First-principles data

Nb7Co6 (space group R-3m), [1-100] axis strained by +2%, remaining dimensions unchanged | r2SCAN meta-GGA | density of states within about 0.4 eV of the Fermi level: 1.028 states/eV per atom | energy relative to the unstrained cell: 5.911 meV/atom | uniaxial stress, positive in tension: 7.201 GPa